Simulation summary

Within PBEsol, Cu1 Rh1 Zn4 in C2/m, no. 12 is found to have a calculated bandgap energy of 0.0 eV.